Formula	Symmetry	Method	Result
Co3Zn2Ge	C2/m	r2SCAN meta-GGA	elastic stiffness constant C44 84.4 GPa; elastic stiffness constant C55 71.9 GPa; elastic stiffness constant C66 103 GPa; elastic stiffness constant C15 42.6 GPa; elastic stiffness constant C25 -26.2 GPa; elastic stiffness constant C35 -0.8 GPa
Pd4Ga3Al	R3	r2SCAN meta-GGA	elastic stiffness constant C11 235 GPa; elastic stiffness constant C12 113 GPa; elastic stiffness constant C13 117 GPa; elastic stiffness constant C33 225 GPa; elastic stiffness constant C44 62.6 GPa; elastic stiffness constant C14 3.0 GPa
VW3Mo2	Cmmm	r2SCAN meta-GGA	elastic stiffness constant C11 459 GPa; elastic stiffness constant C12 178 GPa; elastic stiffness constant C13 221 GPa; elastic stiffness constant C22 501 GPa; elastic stiffness constant C23 176 GPa; elastic stiffness constant C33 447 GPa
PtGe3P2	P1	r2SCAN meta-GGA	elastic stiffness constant C24 -28.7 GPa; elastic stiffness constant C25 -21.5 GPa; elastic stiffness constant C26 10.3 GPa; elastic stiffness constant C34 12.5 GPa; elastic stiffness constant C35 13.3 GPa; elastic stiffness constant C36 -6.5 GPa
La5ScIn6	Immm	r2SCAN meta-GGA	elastic stiffness constant C44 42.4 GPa; elastic stiffness constant C55 4.4 GPa; elastic stiffness constant C66 38.8 GPa
SrLa5Sn3	P63/mcm	r2SCAN meta-GGA	elastic stiffness constant C11 80.7 GPa; elastic stiffness constant C12 42.2 GPa; elastic stiffness constant C13 19.4 GPa; elastic stiffness constant C33 86.9 GPa; elastic stiffness constant C44 26.3 GPa
BaMg3Cu	Pm-3m	r2SCAN meta-GGA	elastic stiffness constant C11 89.5 GPa; elastic stiffness constant C12 4.9 GPa; elastic stiffness constant C44 15.7 GPa
BaSrMgP2	Cmc21	r2SCAN+rVV10	elastic stiffness constant C44 26.8 GPa; elastic stiffness constant C55 36.4 GPa; elastic stiffness constant C66 37.8 GPa